First-principles data

According to r2SCAN, Si substituting for Ti at the Σ5 (310)[001] symmetric tilt grain boundary in rock-salt TiN (substituting on the most compressed Ti site, one solute atom per 0.57 nm²) (remark: not checked against measurements) has a segregation energy relative to a substitutional site in bulk TiN (negative = favorable segregation) of -0.23 eV.